- HfO₂/SiO₂ bilayer on Si(110), Si dangling bond (backed by three Si, a centre of the Pb family) with added F near the interface, top interface SiO₂/Si(110), no. 1, 0.9 Å on the Si side: hybrid DFT (HSE06) (remark: one site in one model; the site was built around H, so may be tight; a lower structure may be missing; not checked against measurements) binding energy (positive = bound) relative to interstitial F located 6.5 Å into the Si, with the Fermi level at the Si valence band maximum 1.52 eV, E_b (relative to F_i at 6.5 Å depth in Si, E_F = E_V + E_g/2 of Si, positive if bound) 2.40 eV, E_b (relative to F_i at 6.5 Å depth in Si, E_F = E_C of Si, positive if bound) 2.30 eV